First-principles data

crystal; symmetry; case; method; remark; result
decomposition of adsorbed Al(CH₃CH(CH₂)CH₃)(CH₂CHCH₂) to adsorbed Al(CH₂CHCH₂) and CH₃CH(CH₂)CH₃ on aluminum-terminated Ni₂Al₃(101̄1); -; -; harmonic transition-state theory on rev-vdW-DF2; this method missed its lab check on barriers; "log10(k1/s⁻¹), forward step, T = 200 °C 5.2; log10(k1/s⁻¹), forward step, T = 300 °C 6.4; log10(k1/s⁻¹), forward step, T = 400 °C 7.3; common logarithm of the rate constant of the back reaction in s⁻¹ per site, at 300 °C and unit coverages 4.2"
silicon dangling bond with two Si neighbors and one O neighbor, near the interface between Si(001) and SiO₂; -; 1.2 Å into the Si from interface 1, total charge +1, reaction: Si-H + H on an anion → bare Si + H2; r²SCAN + harmonic transition-state theory; "one path at one site in one model; only H's modes are counted; no tunnelling; the same calculation in HSE06 missed its lab check"; "kr,H/kr,D at 125 °C 2.1; kr,H/kr,D at 400 °C 2.0"
interstitial S in the subsurface of Si/Ti-terminated Ti₅Si₃(0001); -; 2.1 S atoms/nm², most stable site up to 2.15 Å deep; rev-vdW-DF2; -; "Δz of S from the topmost clean-surface atoms (positive outward) -1.23 Å; distance between S and the closest Ti atom 2.32 Å; QTAIM charge of S -1.44 e"
AlN(0001) with 0.75 ML OH and 0.25 ML H₂O together capping every top Al atom; -; Zr atom (bonded to 4 Cl, and to 3 O of the surface) of intact adsorbed ZrCl4, coverage 1.00 per nm²; PBEsol ΔSCF on r²SCAN+rVV10 geometries; "not checked against measurements; the slab has an unscreened polarization field; the surface is metastable, as it has a lower form; partly dissociated, with a bond stretched by over 18%; a bond of the surface opens; less sure for a transition metal in a compound"; shift in Zr 3d5/2 core ionisation energy relative to zirconium attached to 4 Cl in ZrCl₄ gas -2.24 eV
initially bare α-Al2O3(0001), then modified (added HF: 0.7 per nm²); -; recoil ejection of F from the surface, kick along the outward normal to the F atom, which has 1 F-Al bond to the surface and is outermost, 1.37 nm² cell at 0 K, one trajectory after a recoil of 8.389 eV; r²SCAN molecular dynamics; the fragment may still share charge with the slab where its flight was stopped; "maximum restoring force on the F atom 3.97 eV/Å; displacement of F along the outward surface normal at the maximum restoring force 0.45 Å; emission angle with respect to the normal at the moment the fluorine escapes the surface 3 deg; lateral KE of the ejected F as it comes clear 0.01 eV; total kinetic energy of the slab atoms at the moment the F comes clear 0.26 eV; maximum displacement magnitude among slab atoms when the F recoil has just cleared the surface 0.33 Å"
H₂O adsorbate on Rh(211) precovered with acetylacetonate (acac) at an areal density of 1.7 nm⁻²; -; 1.78 nm² cell, acac: acetylacetonate; optB88-vdW//rev-vdW-DF2; the same calculation in rev-vdW-DF2 missed its lab check on clean surfaces; energy of adsorption (negative = exothermic) -0.89 eV
MoPt2-type Pt₂W; -; -; r²SCAN + spin-orbit coupling; not checked against measurements; "dimensionless electron–phonon coupling λel-ph 0.539; λtr (∥ a) 0.717; electron–phonon transport coupling parameter λtr for current along b 0.532; transport EPC constant λtr (c axis) 0.596; logarithmically averaged phonon energy ħω_log 14.5 meV"
extra Ta atom in amorphous fluorosilicate glass (SiOF) with 7% F; -; mean over cells' lowest sites; DD-PBE0 on r²SCAN geometries; "not checked against measurements; the glass is a bond-switching model"; "double donor level (2+/+) above Ev 4.88 eV; donor level (+/0) above Ev 5.76 eV"
amorphous oxide with a metal composition of In:Ga:Zn = 3:1:1; -; O atom (bonded to 4 In at 2.05 to 2.31 Å), defect-free, quenched sample 5; HSE06 on r²SCAN geometries; "such values missed their lab check; a learned potential made the glass"; C_Q (e²qQ/h) of ¹⁷O 2.20 MHz
tetragonal SrTiO₃(001) (SrO termination), clean at the outset, carrying 7.4 adsorbed HBr per nm²; -; 1.21 nm² cell; r²SCAN+rVV10; "a rebuilt layer, which a real surface needn't reach; from a provisional projection"; "⟨ICOHP⟩ of intact Sr–O back bonds, before modification, surface Sr sites taking up 1 added Br -0.63 eV; ICOHP_avg,after of retained Sr–O back bonds for surface Sr coordinated by 1 added Br -0.59 eV"
[MoO₄]2- + C₆H₆O₃ = [MoO₃(C₆H₅O₃)(OH)]2- (aqueous); -; ligand, in any protonation state: maltolate; PBE0-D3(BJ)/SMD//B3LYP-D4 with 12 explicit outer waters; not checked against measurements, and ωB97M-V/SMD's mean absolute error on binding constants is 2.5 log units; log K at 25 °C -3.6
zinc blende gallium(III) arsenide; F4̄3m; Ga_{As}–Vac_{As} center, charge -1, atom: As with 4 Ga at 2.43 to 2.47 Å, 4.0 Å from the defect; PBEsol ΔSCF on r²SCAN geometries; "such values missed their lab check; one k-point can split like atoms by about 0.3 eV"; As 3d core-level binding energy shift from the defect-free crystal -0.34 eV
monoclinic Al₃YN₄; Cm; Er_{Al}, an ordered alloy, on the 2a site with 4 N neighbours at a mean 1.96 Å, with chemical potentials relative to the elements of 0 eV for Er and 0 eV for Al; r²SCAN with HSE06 band edges; "the guest's 4f shell is frozen; not checked against measurements"; "defect formation energy at the valence band maximum (q = 0) -0.41 eV; defect formation energy at the valence band maximum (q = -1) 3.81 eV; formation energy (EF = Eg/2) -0.41 eV"
a-LaAlO₃; -; reaction Al-O + NH3 → Al-NH2 + H-O of one molecule with one Al-O bond, at one 1.76 Å bond picked as typical, with the attacked Al bonded to 4 O, and the leaving O to 2 Al and 1 La at angles of 120° and 134° to the bond; rev-vdW-DF2 on r²SCAN+rVV10 geometries; "the same calculation in r2SCAN+rVV10 missed its lab check on reaction energies; a learned potential made the glass; other bonds change too; the search is unsure in glasses with a metal; the attacked bond doesn't fully break"; overall reaction energy from the free gas molecule and guest-free glass to the product (negative if downhill) 1.36 eV
amorphous oxide with a metal composition of In:Ga:Zn = 2:1:2; -; "O atom (bonded to 2 In and 2 Zn; 3.89 Å from the defect) at an O vacancy (charge 0; the missing O was bonded to 2 Ga and 1 Zn; nearest metals Ga at 1.3 Å, Zn at 1.9 Å, Ga at 2.7 Å, Zn at 2.8 Å and In at 3.4 Å)"; HSE06 on r²SCAN geometries; "such values missed their lab check; a learned potential made the glass; includes a lasting rearrangement of the glass"; C_Q (e²qQ/h) of ¹⁷O 4.22 MHz
reaction Ru(dmpd)2* → Ru(dmpd)* + dmpd* on Ru(0001) precovered with 7.5 NH per nm²; -; 1.59 nm² cell, dmpd: 2,4-dimethylpentadienyl; optB88-vdW//rev-vdW-DF2; "the same calculation in rev-vdW-DF2 missed its lab check on clean surfaces' barriers; the layer has a lower arrangement that the search missed; the saddle has no imaginary mode on a rigid slab; the clean surface's value is doubtful; the clean surface was searched harder than the layer; the saddle is mainly another motion than the bond's breaking; it binds differently on the clean surface"; change in apparent activation energy relative to the clean surface, both measured from the gas phase 2.48 eV
antipolar o-HfO₂ (Pbca) with 6.25% of cation sites occupied by Sr and 12.5% by Ta; -; stress-free, one quasi-random Hf26Ta4Sr2O64 cell; DFT (LDA); not checked against measurements; relative energy (polar Pca2_1 phase = 0) -16.3 meV per formula unit
tetragonal (P42/nmc) HfO2 with Y on 12.5% of the cation sites and compensating vacancies on 3.12% of the O sites; -; clamped to the polar phase's (001) plane at -2% biaxial strain, in its own lowest orientation, one quasi-random Hf28Y4O62 cell; HSE06 on r²SCAN+rVV10 geometries; "the same calculation in r2SCAN+rVV10 missed its lab check; the tetragonal cell is distorted, and is tetragonal only on average"; energy relative to the polar orthorhombic Pca2_1 film -16.7 meV per formula unit
CCCHC(CF)O on the θ-CuAl₂(101) surface terminated by Al and Cu; -; -; rev-vdW-DF2; -; length of the C–F bond in the adsorbed state 1.39 Å
the aqueous cleavage of the Ge-Si bond of Ge(OH)3-SiH3 (a cluster model of SiGe) by F⁻ with NH4⁺; -; 3 further explicit waters, etchant at 1 mol/L, its parts already together, associative path; ωB97M-V/C-PCM//B3LYP-D4; "this method missed its lab check; ωB97M-V's barriers for Ge and SiGe are far above those from measured etch rates"; "ΔG‡(25 °C, largest rise from reactants or any earlier minimum) 140.7 kJ mol⁻¹; log₁₀(k_TST/s⁻¹) per bond (25 °C, [preassociated etchant] = 1 M) -11.9"
wurtzite GaN with 16.7% Be and 16.7% Hf on the cation sublattice; -; stress-free, one quasi-random Ga32Be8Hf8N48 cell; HSE06 on r²SCAN+rVV10 geometries; this method missed its lab check; calculated bandgap energy (counting any defect levels) 3.28 eV
gas-phase dissociative ionization e⁻ + SbCl3(OMe2) → SbCl3 + Me2O⁺ + 2 e⁻; -; -; ωB97M-V//ωB97X-D3(BJ); not checked against measurements; 0 K thermochemical limit for the reaction 10.14 eV
the reaction Ti(N(CH3)2)2Cl2* + SiH3* → Ti(N(CH3)2)2Cl* + SiH3Cl* on Si-terminated C49-TiSi2(021) (axes a < c < b); -; -; optB88-vdW//rev-vdW-DF2; this method puts whole depositions too far uphill; reaction energy relative to isolated adsorbed species, without coadsorbate interactions 0.87 eV
abstraction reaction Hf(CH₃O)₄ + CH₃ → Hf(CH₃O)₃(HCHO) + CH₄ in the gas phase; -; -; PW6B95-D3(BJ)//ωB97X-D3(BJ); the same calculation in ωB97M-V missed its lab check on transition metals' reaction enthalpies; molar reaction enthalpy ΔrH at T = 298 K -51.7 kJ mol⁻¹
rutile TiO₂ with 2 Ti replaced by Sc and 1 oxygen vacancy in a supercell of 24 formula units; -; lowest arrangement found, stress-free, space group P1, the ideal rutile cell's axes a ≤ b, single domain at 0 K and fixed strain; r²SCAN+rVV10 with PBEsol's Born charges and ε∞; "this method missed its lab check; the cell is polar, so this may be a frozen ferroelectric's response; undoped rutile TiO2 comes out much too soft"; "dielectric constant along c between fields of ±1 MV/cm 242; P_ind (1 MV/cm, c axis, stiffer polarity) 19.54 μC/cm2; energy-storage density W at E = 1 MV/cm (E ∥ c, stiffer polarity) 8.14 J/cm³; field-induced polarisation along c at 1 MV/cm, softer sense 23.20 μC/cm2; energy storage density at 1 MV/cm in the softer direction along the c axis 9.88 J/cm³"
amorphous In₂O₃; -; "In atom (bonded to 6 O; 3.24 Å from the defect) at two interstitial H from a split H2 (charge 0; as one H on metal and a hydroxyl; the metals nearest to either H are In at 1.9 Å, In at 2.1 Å, In at 2.6 Å, In at 2.6 Å and In at 3.1 Å)"; HSE06 on r²SCAN geometries; "such values missed their lab check, which had only other elements; a learned potential made the glass; includes a lasting rearrangement of the glass; the sign means little, as η is near 1"; ¹¹⁵In quadrupolar coupling constant C_Q 153 MHz
Mg3CdTe4; P-43m; W on Cd's site, an ordered alloy; r²SCAN+rVV10; the spin is unsure; "no. of unpaired electrons for defect charge +2 2; no. of unpaired electrons for defect charge +1 3; no. of unpaired electrons for defect charge -1 5; μ_W in the PAW sphere at defect charge state q = +2 1.65 μ_B; μ_W in the PAW sphere at defect charge state q = +1 2.41 μ_B; μ_W in the PAW sphere at defect charge state q = -1 3.51 μ_B"
amorphous In-Ga-Zn oxide (In:Ga:Zn = 2:3:1); -; "H atom (neighbours Ga at 1.68 Å (which has 4 O), In at 2.00 Å (5 O); nearest O at 2.42 and 2.44 Å) at an O vacancy with one H 5.5 Å away (charge +1; as H on metal; the missing O was bonded to 1 In and 2 Ga; the metals nearest to the vacant site are Ga at 1.8 Å, Ga at 2.1 Å, In at 2.3 Å, Ga at 2.8 Å and Ga at 3.3 Å)"; HSE06 on r²SCAN geometries; "such values missed their lab check, which had only other elements; a learned potential made the glass"; "²H C_Q 0.053 MHz; EFG asymmetry parameter η 0.66"
an extra Bi atom in amorphous La2O3; -; charge +5, Fermi level at mid-gap, mean over cells' lowest sites; PBEsol on r²SCAN geometries; "not checked against measurements; a learned potential made the glass; the glass settled further in some cells; charge or spin leaves the guest in some cells; this method may prefer other sites"; "heat of solution relative to bulk Bi 3.38 eV; E_sol vs. isolated Bi atom 0.48 eV"
transition state 2 in the aqueous-phase scission of the Ge-Si bond of GeH(OH)₂-SiH₃, a cluster model of SiGe, by the HF₂⁻ anion accompanied by NH₄⁺; -; "3 further explicit waters, etchant at 1 mol/L, its parts already together, associative path; at this point: Ge-Si breaks"; B3LYP-D4/C-PCM; -; "length of the Ge–Si bond to the leaving group 3.495 Å; imaginary frequency magnitude 109 1/cm"
amorphous oxide with a metal composition of In:Ga:Zn = 1:3:2; -; "O atom (bonded to 2 Ga and 1 Zn; 2.87 Å from the defect) at an O vacancy holding two H (charge 0; as two H on metals; the missing O was bonded to 1 Ga and 3 Zn; nearest metals Zn at 1.7 Å, Zn at 2.0 Å, Ga at 2.3 Å, Zn at 2.9 Å and Ga at 3.2 Å)"; HSE06 on r²SCAN geometries; "such values missed their lab check; a learned potential made the glass"; C_Q (e²qQ/h) of ¹⁷O 4.14 MHz
uncoated θ-TaN(0001) whose outermost layer is Ta; -; ordered monolayer of the amine C8H19N (R-NH2 → RNH2*, R = octyl), 5.38 molecules per nm², 2 per cell; optB88-vdW on rev-vdW-DF2 geometries; "this kind of calculation missed its lab check; such changes were mostly too negative; noisy by about 0.05 eV"; work function shift relative to the uncoated surface -3.15 eV